{"compound": "chlorine-passivated Si0.5Ge0.5(100)-2×1 surface with a single Cl bonded to every dimer atom", "system": "etch step (*Si)GeCl3 + *Si-Cl → *Si-*Si + GeCl4(g), where the two that stay were already bonded before the step (GeCl4 leaving, with a neighbour's Cl; once the site has reacted with 2 HCl), scission of the 2.45 Å bond at the Ge with starting bonds Ge-Cl 2.15, 2.16, 2.16 Å and Ge-Si 2.45 Å, in-plane cell area 1.22 nm²", "method": "r²SCAN+rVV10", "remark": "includes the strain of a crowded layer; its k-points omit Γ, so the gap may be too wide; one random arrangement of the alloy; the saddle covers only part of the step", "computed thin-slab energy gap at the reaction saddle point, taking surface states into account [eV]": 0.17}
{"compound": "Zr at the Rh(111)/TiN(111) coincidence interface with N-terminated TiN", "system": "solute coverage 1 atom per 1.00 nm², 16:13 coincidence cell, 13.9° rotation, TiN strained -0.4% and -0.4%", "method": "RPBE", "remark": "the same calculation in r2SCAN missed its lab check; an idealized interface, with no sites tried inside the TiN", "ΔW_sep per solute atom (Rice-Wang), solute on the Rh fracture surface, negative for embrittlement [eV]": 1.26}
{"compound": "Cd_In-substituted γ-InSe (R3m) at an Cd fraction of 3.12% on the In site, 5.3×10²⁰ cm⁻³", "system": "3D bulk layered phase, charge-neutral ordered dopants, site bonded to 3 Se and 1 In, lower half of its layer along z, undoped r2SCAN+rVV10 cell, 3m dopant site, no spin-orbit", "method": "LAK on r²SCAN+rVV10 geometries", "remark": "the same calculation in HSE06 missed its lab check; another form is close in energy, and other methods may prefer it", "computed change in E_g with doping (host-like valence edge to host-like conduction edge) [eV]": -0.024}
{"compound": "pristine β-Ga2O3(010)", "system": "ligand transfer O* + BF3 → O-BF2* + F*, which hands F to a top Ga atom (originally bonded to 3 O), surface area of 1.37 nm² per cell", "method": "transition-state theory on HSE06-D3(BJ)//r²SCAN+rVV10", "remark": "not checked against measurements; the surface is metastable, as it has a lower form", "log10(k/s⁻¹) from the adsorbed state at 150 °C": 10.5, "log10(k/s⁻¹) from the adsorbed state at 250 °C": 11.0, "log10(k/s⁻¹) from the adsorbed state at 350 °C": 11.4}
{"compound": "gallium arsenide", "system": "Na_{Ga} center, charge -1, spin 1/2, about C3v symmetry, nucleus: As with 3 Ga at 2.40 to 2.41 Å and 1 Na at 2.65 Å, 4.55 Å from the atom with the most spin, mean of 3 alike", "method": "DD-PBE0 on HSE06 geometries", "quadrupole coupling constant e²qQ/h of ⁷⁵As [MHz]": -116, "Voronoi atomic spin population ρ [electrons]": 0.019}
{"compound": "aluminum nitride", "system": "P_{N} center, spin magnetic moments of 0 and 1 μB in charge states +2 and +1, respectively, metastable in charge state +2", "method": "DFT-r2SCAN", "remark": "one charge would lose its carrier to a band; such values missed their lab check", "energy released on relaxing charge state +1 from the equilibrium geometry of charge state +2 to its own [eV]": 3.18}
{"compound": "decomposition of HCOOH* into CHOH* and O* over Ir(111) with MeCp preadsorbed at 1.9 × 10¹⁴ cm⁻²", "system": "in-plane cell area 1.61 nm²", "method": "harmonic transition-state theory on r²SCAN+rVV10//rev-vdW-DF2", "remark": "the same calculation in rev-vdW-DF2 missed its lab check on clean surfaces' barriers", "log10 of the rate constant of the forward reaction in s⁻¹ at 200 °C": 4.1, "log10 of the rate constant of the forward reaction in s⁻¹ at 300 °C": 5.4, "log10 of the rate constant of the forward reaction in s⁻¹ at 400 °C": 6.4, "log10 of the reverse rate coefficient in s⁻¹ per surface site at 300 °C, for unit coverages of the reacting species": 6.6}
{"compound": "baddeleyite (zirconia)", "system": "N_{O} center, O sublattice position coordinated by 3 Zr atoms, mean separation 2.09 Å, total spin magnetization 1 μB (charge state +4), 0 μB (charge state +3), metastable state of the +4 defect", "method": "HISS", "remark": "it has rearranged away from the named sites; one charge is never the lowest (negative U); the spin is unsure", "configuration-coordinate difference ΔQ between the q = +4 and q = +3 equilibrium geometries [amu^½ Å]": 2.22, "maximum displacement of any atom between the q = +4 and q = +3 geometries [angstrom]": 0.16}
{"compound": "CO adsorbed on bare TiC(100)", "system": "coverage 0.82 per nm², intact", "method": "rev-vdW-DF2", "shortest adsorbate C–surface C bond length [angstrom]": 1.32}
{"compound": "gallium zinc oxide (amorphous, 2 Ga per 1 Zn)", "system": "O atom (bonded to 1 Ga and 3 Zn; 3.39 Å from the defect) at an O vacancy (charge 0; the missing O was bonded to 3 Ga; nearest metals Ga at 1.4 Å, Ga at 2.2 Å, Ga at 2.8 Å, Zn at 3.3 Å and Ga at 3.3 Å)", "method": "HSE06 on r²SCAN geometries", "remark": "such values missed their lab check; a learned potential made the glass", "¹⁷O quadrupolar coupling constant C_Q [MHz]": -2.29}
{"compound": "a-InGaZnO (In:Ga:Zn = 1:4:1)", "system": "O atom (neighbours Ga at 1.83 Å (which has 4 O), Ga at 1.87 Å (4 O), Ga at 2.02 Å (6 O); 3.39 Å from the defect) at an O vacancy (charge +2; the missing O was bonded to 1 In and 2 Ga; nearest metals Ga at 2.6 Å, In at 2.7 Å, Ga at 3.1 Å, Ga at 3.3 Å and Zn at 3.4 Å), 1 eV broadening, energies calibrated against the measured ZnO peak", "method": "LAK with a full core hole on r²SCAN geometries", "remark": "not checked against measurements; a learned potential made the glass; includes a lasting rearrangement of the glass", "σ_peak (O K-edge absorption, 1st of 2 peaks) [Mb]": 1.23, "peak absorption cross section at the oxygen K edge (2nd peak out of 2) [Mb]": 0.93}
{"compound": "fluorinated monoclinic HfO2(001), with 7.6 bridging F per nm²", "system": "recoil ejection of Hf from the surface, kick 50° from the outward normal at a random open azimuth to the Hf atom, which has 4 Hf-O and 2 Hf-F bonds to the surface and lies 1.13 Å below the highest atom, 1.06 nm² cell at 0 K, one trajectory after a recoil of 36.23 eV, the departing fragment being the kicked atoms with any ligands that hung on them, less any that have broken away", "method": "r²SCAN molecular dynamics", "remark": "may be off, as the trajectory didn't conserve energy well", "total on-site magnetic moment of the departing fragment's atoms at 13.06 fs [μB]": 0.00, "total on-site magnetic moment of the departing fragment's atoms at 25.58 fs [μB]": 0.00, "total on-site magnetic moment of the departing fragment's atoms at 39.04 fs [μB]": 0.00, "total on-site magnetic moment of the departing fragment's atoms at 53.55 fs [μB]": 0.00, "total on-site magnetic moment of the departing fragment's atoms at 71.32 fs [μB]": 0.00, "total on-site magnetic moment of the departing fragment's atoms at 92.56 fs [μB]": 0.00}
{"compound": "interfacial diffusion of Cu at the Rh(111)/α-quartz SiO2(0001) coincidence interface with O termination", "system": "lattices matched 13:4 by surface cells, in-plane rotation 13.9°, SiO2 lattice strained to fit by -1.5% and -1.5%", "method": "DFT-r2SCAN", "remark": "this method missed its lab check; an idealized interface", "migration energy of the Cu–vacancy pair on Rh sites along [-101] [eV]": 1.95, "migration energy of the Cu–vacancy pair on Rh sites along [1-21] [eV]": 1.95, "energy barrier for Cu interstitial or interstitialcy migration along [-101] [eV]": 1.24, "energy barrier for Cu interstitial or interstitialcy migration along [1-21] [eV]": 1.24}
{"compound": "reaction PtF6(g) + 3/2 (CH3)2NNH2(g) → Pt(s) + CH3NCH2(g) + HCN(g) + 1/2 N2(g) + 6 HF(g)", "method": "r²SCAN+rVV10//rev-vdW-DF2", "remark": "this method missed its lab check, putting depositions too far uphill", "ΔE_elec of reaction [eV]": -6.34, "reaction free energy ΔG(T = 200 °C, p_i = 1 bar for each gas) [eV]": -10.90, "reaction free energy ΔG(T = 300 °C, p_i = 1 bar for each gas) [eV]": -11.76, "reaction free energy ΔG(T = 400 °C, p_i = 1 bar for each gas) [eV]": -12.63}
{"compound": "Al2O3/Al0.25Ga0.75N(0001) stack", "system": "N atom (bonded to 3 Ga at 1.86 to 1.88 Å; 0.0 Å from the defect's centre; 1.0 Å into the Al0.25Ga0.75N from the interface at the N face (000-1) of Al0.25Ga0.75N) at an N dangling bond (backed by three Ga) (charge -1; 1.0 Å into the Al0.25Ga0.75N from the interface at the N face (000-1) of Al0.25Ga0.75N) in a stack", "method": "HSE06 ΔSCF", "remark": "atoms' shifts narrowly missed their lab check; one small model of the interface; the glass has partly ordered", "N 1s binding energy minus its average over interior sites of the Al0.25Ga0.75N without the defect [eV]": -1.60}
{"compound": "tetragonal vanadium trialuminide", "space_group": "I4/mmm", "system": "D0₂₂-type, tensile strain along [110] with all other stress components relaxed", "method": "RPBE", "σ_true at 15% tensile strain [GPa]": 20.9, "σ_true at 17.5% tensile strain [GPa]": 21.5, "σ_true at 20% tensile strain [GPa]": 21.3, "σ_true at 22.5% tensile strain [GPa]": 19.9}